Relaxed structures from a DFT study of randomly placed Ni atoms on Rh sites in RhAl (Pm-3m); 11.8 per 100 lattice sites, or 24% of the Rh sites

They can include metastable forms, forms that only their symmetry keeps from distorting, and reference structures, such as a clean host or a free molecule. Many lattices were held, and may come from another functional. Learned potentials proposed many of the starting structures, and made any amorphous part.

A periodic cell (106 Al, 25 Ni and 81 Rh atoms), relaxed in PBEsol with the lattice free:
212
Lattice="-0.0003 -11.8077 5.9186 2.9542 -5.9106 -11.851 14.7278 2.9499 2.9544" pbc="T T T"
Al 4.399 -7.408 -10.342
Rh 5.876 -8.857 -8.852
Rh 2.95 -5.906 -8.882
Rh 5.896 -5.906 -8.865
Rh 8.841 -5.905 -8.872
Rh 11.812 -5.92 -8.897
Ni 2.928 -8.867 -8.846
Al 4.399 -13.279 -7.391
Al 4.383 -10.321 -7.379
Al 7.36 -10.335 -7.395
Al 4.423 -7.363 -7.355
Al 7.325 -7.381 -7.358
Al 10.339 -7.385 -7.4
Al 13.323 -7.431 -7.393
Al 4.423 -4.437 -7.365
Al 10.322 -4.416 -7.4
Al 13.301 -4.416 -7.406
Al 16.214 -4.438 -7.383
Al 7.34 -4.395 -7.346
Ni 2.95 -5.876 -5.976
Ni 5.83 -2.926 -5.951
Ni 14.779 -2.943 -5.967
Rh 2.936 -14.778 -5.932
Rh 5.913 -14.777 -5.934
Ni 2.922 -11.841 -5.935
Rh 5.871 -11.828 -5.928
Rh 8.831 -11.806 -5.926
Ni 11.774 -11.809 -5.927
Ni 5.883 -8.9 -5.929
Rh 8.835 -8.864 -5.919
Rh 11.827 -8.879 -5.924
Ni 14.748 -8.858 -5.859
Rh 17.653 -8.866 -5.91
Rh 2.931 -8.826 -5.934
Ni 5.913 -5.88 -5.937
Rh 8.841 -5.893 -5.932
Rh 11.823 -5.896 -5.927
Rh 14.761 -5.885 -5.904
Rh 2.934 -2.967 -5.931
Ni 8.851 -2.953 -5.921
Rh 11.829 -2.955 -5.944
Al 7.39 -16.228 -4.462
Al 4.381 -13.304 -4.454
Al 7.399 -13.296 -4.451
Al 10.303 -13.27 -4.473
Al 13.299 -13.221 -4.493
Al 10.324 -10.379 -4.455
Al 13.326 -10.405 -4.501
Al 16.16 -10.366 -4.461
Al 4.399 -10.338 -4.497
Al 7.355 -10.346 -4.455
Al 7.32 -7.379 -4.503
Al 10.328 -7.383 -4.457
Al 4.413 -7.325 -4.516
Al 4.392 -4.459 -4.485
Al 7.331 -4.393 -4.525
Al 10.307 -4.409 -4.476
Al 10.297 -1.505 -4.469
Al 4.407 -16.237 -4.433
Al 13.315 -7.388 -4.444
Al 16.203 -7.383 -4.435
Al 1.534 -4.476 -4.442
Al 13.349 -4.389 -4.425
Al 16.174 -4.373 -4.408
Al 13.316 -1.525 -4.445
Al 16.197 -1.533 -4.433
Ni 2.941 -14.772 -2.978
Rh 5.89 -14.768 -2.971
Rh 8.85 -14.756 -2.962
Rh 11.801 -14.75 -2.992
Rh 14.743 -14.76 -3.004
Rh 2.938 -11.823 -2.984
Rh 5.884 -11.827 -2.989
Ni 8.817 -11.833 -2.959
Rh 11.805 -11.823 -2.987
Rh 5.88 -8.862 -3.005
Rh 8.833 -8.874 -2.984
Rh 11.798 -8.884 -2.988
Rh 14.745 -8.898 -2.968
Rh 2.945 -8.836 -2.993
Ni 2.971 -5.92 -2.968
Rh 5.879 -5.907 -3.011
Rh 8.83 -5.893 -2.994
Rh 11.815 -5.902 -2.987
Ni 14.742 -5.896 -2.98
Ni 2.98 -2.95 -2.963
Rh 5.878 -2.977 -2.987
Rh 11.792 -2.959 -2.985
Rh 8.823 -2.949 -2.976
Ni 14.759 -11.835 -2.948
Ni 14.713 -2.901 -2.91
Al 4.408 -13.327 -1.496
Al 7.365 -13.323 -1.464
Al 10.295 -13.294 -1.494
Al 13.315 -13.294 -1.502
Al 16.197 -13.287 -1.48
Al 7.369 -10.357 -1.514
Al 10.297 -10.367 -1.514
Al 13.286 -10.374 -1.509
Al 16.221 -10.372 -1.508
Al 1.477 -10.32 -1.492
Al 4.415 -10.33 -1.502
Al 4.404 -7.355 -1.518
Al 7.358 -7.375 -1.507
Al 10.315 -7.382 -1.509
Al 13.289 -7.37 -1.523
Al 16.203 -7.378 -1.54
Al 1.497 -7.349 -1.504
Al 1.52 -4.434 -1.521
Al 4.393 -4.42 -1.521
Al 7.337 -4.413 -1.485
Al 10.324 -4.416 -1.493
Al 13.298 -4.406 -1.527
Al 16.211 -4.36 -1.548
Al 1.492 -1.507 -1.494
Al 4.435 -1.511 -1.498
Al 7.316 -1.498 -1.486
Al 10.342 -1.493 -1.454
Al 13.236 -1.5 -1.462
Ni 11.794 -2.99 -0.071
Rh 2.957 -11.814 0.002
Rh 5.889 -11.82 -0.014
Rh 8.824 -11.831 -0.01
Rh 11.786 -11.834 -0.015
Rh 14.75 -11.827 0.008
Rh 8.833 -8.859 -0.014
Rh 11.791 -8.876 -0.025
Rh 14.742 -8.86 -0.019
Rh 2.953 -8.844 -0.005
Rh 5.892 -8.849 -0.012
Rh 2.955 -5.887 0.014
Rh 5.887 -5.888 -0.007
Rh 8.835 -5.89 -0.017
Rh 11.795 -5.898 -0.035
Rh 14.741 -5.881 -0.04
Rh 2.947 -2.962 0.006
Ni 5.861 -2.98 0.017
Rh 8.827 -2.956 0.001
Rh 14.745 -2.946 -0.005
Rh 2.952 -0.016 -0.001
Rh 5.881 -0.019 0.004
Rh 8.828 -0.024 -0.002
Ni 11.765 -0.014 -0.011
Rh 14.736 -0.028 -0.012
Al 7.333 -13.324 1.442
Al 10.376 -1.514 1.446
Al 13.193 -1.515 1.441
Al 1.498 -13.314 1.499
Al 4.43 -13.316 1.484
Al 7.343 -10.357 1.493
Al 16.219 -10.36 1.458
Al 1.478 -10.326 1.478
Al 4.446 -10.349 1.495
Al 10.306 -10.344 1.473
Al 13.262 -10.345 1.476
Al 1.467 -7.365 1.485
Al 7.354 -7.35 1.491
Al 10.314 -7.377 1.465
Al 13.264 -7.376 1.459
Al 4.44 -7.348 1.499
Al 1.437 -4.409 1.517
Al 4.444 -4.421 1.497
Al 7.335 -4.421 1.486
Al 10.359 -4.385 1.464
Al 13.224 -4.38 1.457
Al 4.426 -1.499 1.486
Al 7.348 -1.502 1.479
Al 13.238 1.441 1.451
Al 10.327 1.453 1.453
Rh 11.79 -5.882 2.938
Rh 14.724 -5.881 2.947
Rh 14.721 2.935 2.95
Ni 5.888 -11.85 2.962
Rh 2.968 -11.812 2.961
Rh 8.818 -11.824 2.963
Rh 11.786 -11.831 2.954
Rh 14.731 -11.83 2.97
Rh 11.778 -8.862 2.955
Rh 14.735 -8.855 2.952
Rh 2.97 -8.838 2.964
Rh 5.902 -8.841 2.962
Rh 8.827 -8.848 2.966
Rh 2.948 -5.885 2.987
Ni 5.901 -5.872 2.966
Rh 8.847 -5.89 2.963
Rh 5.891 -2.957 2.989
Rh 8.872 -2.964 2.967
Ni 11.79 -2.955 2.965
Rh 14.709 -2.943 2.959
Rh 11.789 -0.028 2.954
Rh 14.71 -0.022 2.957
Al 10.318 -10.359 4.45
Al 13.24 -10.363 4.448
Al 1.475 -10.338 4.438
Al 4.459 -10.335 4.441
Al 7.332 -10.338 4.442
Al 4.452 -7.372 4.445
Al 13.247 -7.36 4.436
Al 7.355 -7.346 4.46
Al 10.313 -7.324 4.474
Al 7.38 -4.456 4.454
Al 10.371 -4.43 4.495
Al 13.195 -4.395 4.463
Al 13.227 -1.502 4.473
Rh 11.784 -8.851 5.898
Rh 14.725 -8.873 5.911
Ni 5.902 -8.824 5.899
Rh 8.834 -8.845 5.915
Ni 11.834 -5.915 5.871
Rh 14.728 -5.908 5.912
Al 7.349 -10.317 7.383
Al 13.217 -7.345 7.385

A periodic cell (106 Al, 25 Ni and 81 Rh atoms), relaxed in PBEsol with the lattice free:
212
Lattice="-2.9619 11.8044 5.9002 2.9606 -5.9016 11.7985 14.7671 2.9388 0.0031" pbc="T T T"
Al 10.347 1.435 1.426
Al 1.44 1.499 1.482
Al 4.421 1.487 1.473
Al 7.399 1.467 1.458
Al 7.383 4.433 1.484
Al 10.36 4.453 1.493
Al 13.303 4.467 1.512
Rh 2.945 0.006 2.945
Rh 11.83 2.944 2.943
Rh 2.962 2.963 2.949
Ni 2.958 5.9 2.924
Ni 11.788 5.879 2.944
Rh 5.901 0.006 2.954
Rh 8.878 2.945 2.963
Ni 0.033 2.974 2.958
Rh 5.906 2.952 2.962
Rh 14.769 2.96 2.95
Rh 0.001 5.896 2.969
Rh 5.882 5.892 2.978
Rh 8.862 5.906 2.955
Al 1.501 1.507 4.44
Al 7.37 1.485 4.445
Al 10.366 1.484 4.437
Al 13.287 1.489 4.44
Al 1.523 4.437 4.431
Al 7.368 4.398 4.445
Al 10.377 4.421 4.426
Al 13.285 4.451 4.402
Al -1.5 7.337 4.421
Al 1.513 7.321 4.429
Al 13.265 7.333 4.371
Al 10.362 7.371 4.419
Al 1.519 -1.469 4.459
Al 4.389 -1.47 4.461
Al 4.396 1.507 4.483
Al 4.371 4.423 4.472
Al 4.395 7.339 4.451
Al 7.376 7.401 4.481
Al 7.381 10.31 4.537
Al 10.307 10.285 4.478
Ni 2.962 0.008 5.864
Rh 5.89 0.006 5.899
Rh 8.873 0.003 5.916
Rh 11.821 -0.006 5.912
Rh 14.788 0 5.901
Ni 5.891 2.936 5.887
Rh 8.88 2.934 5.912
Rh -0.007 2.95 5.887
Ni 2.906 2.959 5.873
Ni 11.837 2.962 5.903
Rh 14.793 2.956 5.889
Rh 0.012 5.87 5.898
Ni 2.959 5.912 5.938
Rh 5.901 5.868 5.905
Rh 8.867 5.871 5.901
Rh 11.813 5.878 5.908
Rh -0.009 8.838 5.895
Ni 5.867 8.82 5.9
Ni 8.888 8.788 5.906
Rh 11.817 8.811 5.925
Rh 2.942 8.853 5.909
Rh -0.04 11.812 5.89
Rh 2.941 11.816 5.896
Ni 5.887 11.834 5.9
Ni 8.885 11.818 5.911
Rh 11.811 11.782 5.912
Al 4.365 1.481 7.32
Al 4.394 4.388 7.312
Al 4.419 7.363 7.345
Al 7.384 7.381 7.339
Al 4.463 10.331 7.329
Al 7.382 10.315 7.27
Al 10.295 10.301 7.332
Al 10.334 13.277 7.344
Al 1.576 -1.456 7.37
Al 4.324 -1.46 7.373
Al 7.384 -1.453 7.395
Al 10.355 -1.482 7.41
Al 1.534 1.476 7.355
Al 7.372 1.468 7.371
Al 10.355 1.476 7.379
Al 13.302 1.499 7.356
Al 1.506 4.396 7.35
Al 7.372 4.41 7.368
Al 10.352 4.448 7.399
Al 13.303 4.446 7.395
Al 1.489 7.346 7.36
Al 10.318 7.328 7.395
Al 13.298 7.303 7.417
Al -1.506 10.347 7.36
Al 1.463 10.332 7.37
Al 13.286 10.294 7.379
Rh 5.867 -2.932 8.838
Rh 8.873 -2.947 8.849
Rh 5.862 0.015 8.822
Ni 8.882 -0.013 8.847
Rh 11.839 0.003 8.849
Rh 14.811 -0.004 8.833
Rh 5.902 2.937 8.833
Rh 8.859 2.945 8.838
Rh 2.975 2.959 8.842
Rh 11.816 2.973 8.837
Rh 14.789 2.952 8.818
Rh 0.003 5.872 8.844
Rh 5.885 5.879 8.84
Ni 8.806 5.9 8.829
Rh 5.904 8.845 8.824
Rh 8.848 8.835 8.82
Rh -0.007 8.853 8.846
Rh 5.91 11.796 8.826
Rh 8.855 11.791 8.831
Rh 11.809 11.792 8.846
Ni 2.946 -2.964 8.86
Ni 2.932 0.059 8.869
Ni 0.073 2.933 8.853
Rh 2.942 5.891 8.861
Ni 11.813 5.884 8.855
Rh 11.807 8.811 8.859
Rh 2.944 8.855 8.851
Al 4.384 -4.411 10.325
Al 4.365 -1.451 10.279
Al 10.354 -1.469 10.291
Al 13.302 -1.48 10.31
Al 16.287 -1.468 10.332
Al 1.513 -1.434 10.292
Al 7.384 -1.447 10.288
Al 1.487 1.474 10.321
Al 7.376 1.469 10.308
Al 10.339 1.466 10.303
Al 13.337 1.505 10.329
Al 1.48 4.367 10.327
Al 7.373 4.41 10.316
Al 13.326 4.435 10.291
Al 10.337 4.456 10.283
Al 7.387 7.349 10.295
Al 10.326 7.319 10.281
Al 13.296 7.301 10.286
Al 1.456 7.38 10.338
Al 4.42 7.371 10.325
Al 4.424 10.33 10.325
Al 7.383 10.32 10.311
Al 10.337 10.313 10.319
Al 13.302 10.319 10.337
Al 4.396 1.502 10.351
Al 4.421 4.365 10.368
Rh 2.945 -2.923 11.824
Rh 5.887 -2.941 11.784
Rh 8.86 -2.935 11.783
Rh 11.823 -2.933 11.798
Rh 14.783 -2.936 11.797
Ni 17.713 -2.943 11.809
Rh 2.945 0.012 11.834
Rh 5.905 0.009 11.773
Rh 8.866 0.006 11.791
Rh 11.837 0.021 11.794
Rh 14.795 0.028 11.8
Ni 2.901 2.928 11.824
Ni 5.939 2.933 11.809
Rh 8.868 2.945 11.784
Ni 14.791 2.945 11.768
Rh 11.847 2.954 11.797
Rh -0.004 5.882 11.789
Rh 2.943 5.881 11.812
Rh 5.901 5.882 11.799
Rh 8.851 5.883 11.791
Rh 11.803 5.881 11.794
Rh 14.752 5.857 11.814
Ni -0.004 8.835 11.773
Rh 8.864 8.828 11.805
Rh 11.815 8.831 11.805
Rh 2.928 8.86 11.807
Rh 5.914 8.856 11.811
Al 4.425 4.366 13.238
Al 4.435 -1.458 13.312
Al 7.364 -1.45 13.288
Al 1.44 1.432 13.277
Al 4.444 1.49 13.251
Al 7.356 1.47 13.278
Al 10.344 1.477 13.286
Al 13.363 1.506 13.31
Al 16.198 1.481 13.34
Al 1.481 4.388 13.264
Al 7.374 4.391 13.27
Al 10.343 4.409 13.29
Al 13.331 4.363 13.294
Al 13.284 7.345 13.284
Al 1.423 7.412 13.271
Al 4.416 7.375 13.277
Al 7.405 7.379 13.302
Al 10.326 7.37 13.304
Al 10.336 10.304 13.295
Al 13.331 10.352 13.273
Rh 2.951 2.936 14.746
Rh 2.94 5.902 14.746
Rh 5.913 5.893 14.749
Rh 5.901 2.934 14.763
Rh 8.85 2.932 14.778
Rh 11.81 2.942 14.781
Ni 14.751 2.954 14.819
Rh 0.001 5.898 14.753
Rh 8.871 5.883 14.78
Rh 11.812 5.878 14.793
Rh 14.759 5.872 14.779
Ni 8.875 8.843 14.768
Rh 11.824 8.84 14.762
Al 1.452 4.435 16.24
Al 4.422 4.42 16.22
Al 4.412 7.387 16.214
Al 7.418 7.378 16.228
Al 7.424 4.419 16.275
Al 10.333 7.348 16.263
Al 13.291 7.367 16.272

A periodic cell (106 Al, 25 Ni and 81 Rh atoms), relaxed in PBEsol with the lattice free:
212
Lattice="0.0031 -5.9008 11.844 -8.8607 8.8375 5.9129 -11.8225 -8.8433 -2.9602" pbc="T T T"
Al -13.297 -7.321 -1.526
Al -10.394 -7.32 -1.479
Rh -11.828 -8.805 0.02
Rh -14.755 -5.921 0.002
Ni -11.829 -5.901 0.02
Rh -8.887 -5.899 0.007
Rh -8.87 -2.943 0.001
Rh -5.902 -2.923 -0.002
Al -7.389 -1.424 1.442
Al -4.41 -1.42 1.444
Al -4.394 1.445 1.421
Al -13.251 -7.363 1.538
Al -10.397 -7.31 1.539
Al -16.264 -4.456 1.488
Al -13.264 -4.476 1.484
Al -10.375 -4.485 1.51
Al -7.399 -4.432 1.491
Al -4.402 -4.427 1.468
Al -13.311 -1.459 1.489
Al -10.331 -1.45 1.461
Al -1.491 -1.442 1.47
Rh -8.876 -2.956 2.944
Rh -11.819 0.021 2.944
Ni -11.782 -8.842 2.965
Rh -8.875 -8.835 2.958
Rh -14.785 -5.921 2.962
Ni -11.856 -5.867 3.01
Ni -8.853 -5.899 2.951
Rh -5.89 -5.895 2.95
Rh -17.73 -2.948 2.954
Rh -14.768 -2.948 2.953
Rh -11.821 -2.945 2.958
Rh -5.907 -2.932 2.956
Rh -2.948 -2.926 2.965
Rh -17.723 0.015 2.954
Ni -14.76 0.012 2.973
Rh -8.855 0.017 2.967
Rh -5.896 0.006 2.967
Rh -2.941 0.023 2.976
Ni -8.827 2.916 2.964
Rh -5.897 2.92 2.956
Al -13.292 -10.285 4.4
Al -10.363 -10.31 4.421
Al -13.272 -7.395 4.381
Al -7.398 -7.354 4.418
Al -10.37 -7.34 4.379
Al -16.272 -4.45 4.415
Al -13.27 -4.429 4.435
Al -10.36 -4.447 4.409
Al -7.397 -4.437 4.413
Al -4.42 -4.417 4.442
Al -19.218 -1.471 4.436
Al -16.239 -1.457 4.421
Al -13.291 -1.47 4.432
Al -10.359 -1.486 4.446
Al -16.234 1.462 4.424
Al -13.266 1.504 4.422
Al -10.372 1.537 4.403
Al -10.371 4.342 4.404
Al -13.251 4.381 4.436
Al -7.381 4.373 4.432
Al -7.375 -1.457 4.452
Al -4.425 -1.428 4.485
Al -1.468 -1.427 4.484
Al -4.453 1.442 4.505
Al -7.36 1.477 4.463
Rh -11.833 -11.801 5.909
Rh -14.772 -8.849 5.909
Rh -11.821 -8.845 5.908
Rh -8.863 -8.84 5.911
Rh -14.769 -5.91 5.902
Rh -11.817 -5.896 5.922
Rh -8.872 -5.891 5.902
Rh -5.912 -5.901 5.911
Rh -17.743 -2.96 5.914
Rh -14.766 -2.954 5.901
Ni -11.812 -2.964 5.914
Rh -8.87 -2.956 5.911
Rh -5.903 -2.952 5.925
Rh -2.939 -2.947 5.922
Rh -17.74 0.012 5.921
Rh -14.762 -0.001 5.918
Rh -11.822 0.002 5.904
Rh -8.888 0.002 5.928
Ni -5.957 -0.031 5.94
Ni -2.94 0.005 5.938
Rh -14.755 2.941 5.922
Ni -11.816 2.939 5.949
Rh -8.87 2.929 5.898
Ni -5.907 2.956 5.915
Rh -11.809 5.887 5.91
Rh -8.869 5.87 5.905
Al -4.46 1.438 7.336
Al -13.303 -10.367 7.43
Al -10.358 -10.338 7.408
Al -16.238 -7.364 7.411
Al -13.312 -7.362 7.409
Al -10.344 -7.374 7.402
Al -7.369 -7.352 7.423
Al -4.439 -7.352 7.428
Al -16.239 -4.452 7.404
Al -1.439 -4.468 7.411
Al -13.296 -4.43 7.389
Al -10.34 -4.401 7.398
Al -7.387 -4.432 7.429
Al -4.442 -4.446 7.421
Al -19.23 -1.463 7.408
Al -16.255 -1.478 7.392
Al -13.255 -1.477 7.389
Al -10.353 -1.495 7.408
Al -7.394 -1.487 7.401
Al -4.431 -1.444 7.366
Al -16.263 1.489 7.41
Al -13.246 1.469 7.398
Al -10.352 1.48 7.406
Al -7.369 1.478 7.366
Al -10.34 4.386 7.389
Al -7.392 4.38 7.385
Ni -11.797 -11.806 8.829
Ni -8.859 2.938 8.83
Rh -11.826 -14.733 8.888
Rh -8.866 -11.796 8.875
Rh -14.771 -8.852 8.886
Rh -11.83 -8.866 8.883
Rh -8.863 -8.849 8.889
Rh -5.9 -8.823 8.896
Rh -17.743 -5.908 8.886
Ni -14.759 -5.879 8.86
Rh -11.825 -5.898 8.884
Rh -8.858 -5.899 8.891
Ni -5.919 -5.887 8.876
Rh -2.944 -5.887 8.895
Rh -17.737 -2.976 8.875
Rh -14.775 -2.954 8.865
Rh -11.82 -2.953 8.863
Ni -8.866 -2.984 8.868
Rh -5.91 -2.969 8.882
Rh -2.948 -2.958 8.885
Rh -14.75 -0.002 8.881
Ni -11.793 -0.011 8.868
Rh -8.862 -0.008 8.873
Rh -5.91 -0.001 8.872
Rh -11.786 2.94 8.886
Rh -5.915 2.931 8.87
Rh -8.869 5.884 8.87
Al -13.275 -10.404 10.336
Al -16.236 -7.364 10.342
Al -13.309 -7.365 10.349
Al -10.332 -1.487 10.323
Al -7.404 -1.508 10.342
Al -13.257 1.446 10.341
Al -10.309 1.482 10.339
Al -7.431 4.363 10.344
Al -10.386 -10.368 10.362
Al -7.384 -10.317 10.371
Al -10.332 -7.361 10.381
Al -7.365 -7.305 10.395
Al -4.441 -7.306 10.391
Al -19.253 -4.478 10.359
Al -7.377 -4.478 10.374
Al -4.425 -4.471 10.406
Al -16.22 -4.432 10.35
Al -13.326 -4.423 10.356
Al -10.311 -4.427 10.357
Al -1.486 -4.409 10.408
Al -16.233 -1.5 10.364
Al -13.282 -1.483 10.355
Al -4.419 -1.504 10.373
Al -7.428 1.497 10.352
Al -10.297 4.373 10.35
Rh -14.764 -8.872 11.84
Rh -11.819 -8.871 11.838
Rh -17.725 -5.901 11.841
Rh -14.775 -5.899 11.839
Rh -11.83 -5.884 11.84
Ni -8.899 -5.888 11.848
Ni -2.91 -5.897 11.821
Rh -17.725 -2.964 11.827
Ni -14.761 -2.965 11.837
Rh -11.812 -2.955 11.828
Rh -8.863 -2.973 11.84
Rh -5.918 -2.982 11.829
Ni -2.982 -2.96 11.839
Rh -14.761 -0.017 11.839
Rh -11.801 -0.016 11.844
Rh -8.867 -0.007 11.839
Rh -5.914 -0.006 11.843
Rh -11.803 2.927 11.842
Ni -8.881 2.918 11.839
Rh -8.861 5.863 11.823
Ni -5.889 -5.892 11.861
Al -16.23 -7.362 13.336
Al -7.394 -4.457 13.301
Al -19.236 -4.426 13.314
Al -16.214 -4.425 13.318
Al -13.311 -4.408 13.33
Al -10.326 -4.401 13.346
Al -16.229 -1.497 13.303
Al -13.292 -1.511 13.319
Al -7.396 -1.515 13.337
Al -4.411 -1.516 13.306
Al -10.297 1.498 13.335
Al -7.43 1.498 13.329
Al -10.337 -1.535 13.362
Rh -14.769 -2.96 14.807
Ni -11.858 -2.958 14.761
Rh -11.809 -0.011 14.814
Rh -8.866 -0.026 14.804
Rh -5.91 -0.014 14.801
Ni -8.854 2.958 14.848
Al -10.334 1.494 16.281
Al -7.402 1.482 16.267
